Computed values

| Crystal | Symmetry | Case | Theory | Remark | Result |
|---|---|---|---|---|---|
| RbMnCl2Br | I4/mcm | neutral Br-on-Mn antisite, 40-atom cell | HSE06 | doubtful | calculated HOMO-LUMO energy gap ΔEHL 0.388 eV |
| Ga8TeSe4S3 | P3m1 | neutral Va_Se center (site 2 of 4), 48-atom host supercell | r2SCAN+D3(BJ) | - | calculated HOMO-LUMO energy gap ΔEHL 0.000 eV |
| Pb3Sn2S4Se | C2 | Bi_Pb center (site 3 of 3), 1 in every 15 substituted | HSE06 | - | calculated HOMO-LUMO energy gap ΔEHL 0.000 eV |
| β-Ge3N4 | P63/m | Sb substituting for N (site 2 of 2), 1 in 16 | HSE06 | doubtful: the k-points may have missed a band edge, or a crossing of bands | calculated HOMO-LUMO energy gap ΔEHL 0.067 eV |
| SrCaAuN | P21/m | Pb_Ca center, 1 in every 8 substituted | HSE06 | doubtful: the moment doesn't fit the electron count, so bands are partly filled on this k-mesh | calculated HOMO-LUMO energy gap ΔEHL 0.000 eV; total spin moment ms of the cell 0.502 μB; largest atomic spin magnetic moment 0.208 μB |
| TiSn4S9Se | P1 | neutral Va_S center (site 5 of 9), 30-atom host supercell | r2SCAN+D3(BJ) | - | calculated HOMO-LUMO energy gap ΔEHL 0.196 eV |
| Cd2Hg5Te7 | I-4m2 | Tl substituting for Hg (site 1 of 3), 1 in 10 | GAM | - | calculated HOMO-LUMO energy gap ΔEHL 0.000 eV |
| CaTl2O4 | Cmcm | In_Tl center, 1 in every 12 substituted | PBEsol | - | calculated HOMO-LUMO energy gap ΔEHL 0.187 eV |
| WMo2S5Te | P3m1 | Se_Te center, 1 in every 7 substituted | r2SCAN | - | calculated HOMO-LUMO energy gap ΔEHL 0.116 eV |
| PbSnSSe | P2/m | neutral Se_Sn center (next to 4 S and 2 Se), 32-atom host supercell | PBEsol | - | calculated HOMO-LUMO energy gap ΔEHL 0.000 eV |
| In3Ga4AlN8 | P3m1 | neutral Va_In center (site 1 of 3), 48-atom host supercell | r2SCAN | - | calculated HOMO-LUMO energy gap ΔEHL 0.000 eV |
| β-tungsten disilicide | - | Au_W center, 1 in every 9 substituted | HSE06 | - | calculated HOMO-LUMO energy gap ΔEHL 0.000 eV |
| Ga6AlAs6Sb | R3m | neutral As_Ga center (site 3 of 6), 42-atom host supercell | PBEsol | - | calculated HOMO-LUMO energy gap ΔEHL 0.000 eV |
| chalcopyrite cadmium silicon arsenide | I-42d | Nb_Cd center, 1 in every 10 substituted | DD-PBE0 | - | calculated HOMO-LUMO energy gap ΔEHL 0.199 eV; total spin moment ms of the cell 1 μB; largest atomic spin magnetic moment 0.636 μB |
| In3AlN4 | P3m1 | Sn substituting for Al (site 2 of 2), 25% Sn | HISS | - | calculated HOMO-LUMO energy gap ΔEHL 0.000 eV |
| Cd5HgSeTe5 | P3m1 | neutral Cd vacancy (site 5 of 5), 36-atom cell | LDA | - | calculated HOMO-LUMO energy gap ΔEHL 0.000 eV |